| Formula | Case | Theory | Remark | Magnitude of the difference between its faces' vacuum levels [eV] |
|---|---|---|---|---|
| free-standing (111) slab of monoclinic (P21/c) Hf₀.₅Zr₀.₅O₂ with 5 cation layers | alternately stacked Hf and Zr planes, 1 × (3 O removed, 2 N put in their place) per side per 49 Å² cell | PBEsol on r2SCAN+rVV10 geometries | not checked against measurements | 0.04 |